Simulation summary

Ag2CdGeTe2Se2 (space group C2) by r²SCAN+rVV10 -> crystal density 5.92 g/cc, signed distance to the hull of all other phases (positive above) 34 meV per atom, atomization energy per atom 3.01 eV/atom
MnB2O4 (space group P21/c) by r²SCAN+U -> crystal density 4.00 g/cc, signed distance to the hull of all other phases (positive above) 20 meV per atom